Formula; Symmetry; Case; Theory; Remark; Surface formation energy [J/m^2]; experiment
ε-Ag3Sn; Pmmn; (100) surface, 4.8 Å film; AM05; doubtful: it includes the strain energy of another functional's geometry; 0.84; -
CoFeNi(100) surface; C2/m; 17.8 Å thin film; MEAM (force field); -; 1.79; -
ordered Mg₀.₈Zn₀.₂O(100) surface; C2/m; 4.3 Å thin film; WC; doubtful: it includes the strain energy of another functional's geometry; 3.41; -
Al4P2AsSb; Cm; (010) surface, 10.1 Å film; r2SCAN+rVV10; doubtful: it includes the strain energy of another functional's geometry; 0.90; -
CuPt-ordered In₀.₅Ga₀.₅P(112̄0) surface; R3m; 6.0 Å thin film; PBEsol+D3(BJ); doubtful: it includes the strain energy of another functional's geometry; 1.04; -
N₂ScY(110) surface; P4/mmm; 11.8 Å thin film; r2SCAN+rVV10; doubtful: it includes the strain energy of another functional's geometry; 1.29; -
Li₂N₂Sn(112̄0) surface; P3̄m1; 4.9 Å thin film; revPBE+D3(BJ); doubtful: it includes the strain energy of another functional's geometry; 2.26; -
SnSi2CGe2; I-4m2; (100) surface, 5.5 Å film; PBE; doubtful: it includes the strain energy of another functional's geometry; 0.50; -
heazlewoodite (Ni₃S₂); -; (0001) surface, 4.7 Å thin film; r2SCAN; doubtful: it includes the strain energy of another functional's geometry; 1.42; -
PbSSnTe(100) surface; Pmmn; 8.7 Å thin film; PBE; -; 0.18; -
4H-Cu(0001) surface; -; 10.4 Å thin film; EAM (force field); -; 1.22; Cu (Fm-3m): mean surface energy 1.65 J/m² (solid-vapor)
InAl3As4; Cm; (010) surface, 6.1 Å film; PBEsol; -; 0.70; -
MgO(001) surface; -; 4.3 Å thin film; vdW-DF; -; 1.07; surface energy 1.2 J/m² ((001) face, extrapolated to 0 K)
BGaP₂(112̄0) surface; P3m1; 5.2 Å thin film; MACE-MPA-0 (machine-learned potential); -; 0.43; -
Mg2SnSiN4; I-4; (100) surface, 9.4 Å film; PBEsol; -; 2.90; -
chalcopyrite CuInSe₂(110) surface; -; 4.2 Å thin film; MACE-MPA-0 (machine-learned potential); -; 0.32; -
Ag₂GeO₃(100) surface; Pmmn; 9.1 Å thin film; r2SCAN; -; 0.69; -
β-brass (CuZn); -; (110) surface, 12.4 Å thin film; PBE+D3(BJ); doubtful: it includes the strain energy of another functional's geometry; 1.82; -
LiAlO2; P41212; (001) surface, 11.0 Å film; rigid-ion Morse (force field); -; 2.00; -
Al₅Ni₄Pt(110) surface; P4/mmm; 6.1 Å thin film; PET-OMat-S (machine-learned potential); -; 1.42; -
FeB-type SiTi(001) surface; -; 5.0 Å thin film; BLYP; doubtful: it includes the strain energy of another functional's geometry; 1.87; -
wurtzite CdS(101̄0) surface; P6₃mc; 10.7 Å thin film; MACE-MPA-0 (machine-learned potential); -; 0.29; -
HfO₄V(110) surface; I4₁md; 7.1 Å thin film; r2SCAN; doubtful: it includes the strain energy of another functional's geometry; 1.01; -
AuNiSn(001) surface; I4/mmm; 18.8 Å thin film; PBEsol; -; 0.81; -
θ-Al₂O₃(100) surface; C2/m; 17.4 Å thin film; LDA; doubtful: it includes the strain energy of another functional's geometry; 0.97; Al2O3 (phase not stated): mean surface energy 0.905 J/m² (polycrystal)
ordered PbSe₀.₅Te₀.₅(001) surface; P1̄; 21.8 Å thin film; PBEsol; -; 0.39; -
cubic NZr(110) surface; -; 16.3 Å thin film; PBE; -; 2.55; -
CNNb₂(112̄0) surface; P3m1; 8.3 Å thin film; PBE; -; 1.43; -
TaNbRu2; P4/mmm; (110) surface, 6.5 Å film; MACE-MPA-0 (machine-learned potential); -; 2.18; -
anatase HfO2; I41/amd; (100) surface, 8.0 Å film; PBEsol; -; 1.13; -
IrRuSnZn(110) surface; P4mm; 4.4 Å thin film; PET-MAD-S 1.6 (machine-learned potential); -; 1.42; -
AuSn₃(110) surface; P4/mmm; 4.2 Å thin film; LDA; doubtful: it includes the strain energy of another functional's geometry; 0.66; -